First-principles data

formula & case & theory & remark & on-site IFC of Ni (softest axis) [eV/Å²] & on-site force constant of Ni along the intermediate principal axis [eV/Å²] & largest eigenvalue of the on-site force-constant matrix of Ni [eV/Å²] \\
\hline
aluminium nitride (AlN) & nickel interstitial, net charge: +1, unpaired electrons: 1 & PBEsol & sensitive to a small gap between the defect's levels & 7.6 & 16.9 & 17.8 \\